compound	space group	case	theory	atomic volume [A^3/atom]
CuCsSe	Cmcm	-1.2% uniaxial strain along [100]	PBE0+SOC	37.4
SnPbNa₂Cl₆	R3	-	N12-SX	29.3
ZrCu₂Cl₆	R3̄	-	DFT-LDA	20.5
ZnAuCaSr	Amm2	-	DFT-LDA	25.9